* Pd2Si in P-62m, H migration by the interstitial mechanism, at the highest saddle for diffusion within the (001) plane, H next to 3 Pd and 2 Si: r²SCAN nearest H–Pd separation 1.81 Å, nearest H–Si separation 2.05 Å, separation of the hydrogen atom from the closest ideal H-neighboring silicon lattice site 1.76 Å, jump length λ of the hydrogen atom 2.65 Å